Calculated properties

compound  case  theory  remark  length of the new Si-N bond in the product [Å]
amorphous Si3N4 with 4.3 NH2 and 4.3 NH per nm²  reaction N-H* + SiH3(NiPr2) → N-SiH3* + HNiPr2 (first ligand exchange), lateral cell size 1.16 nm²  r2SCAN+rVV10  its edge-sharing tetrahedra may be unusually reactive; one patch of a glass that a learned potential made  1.70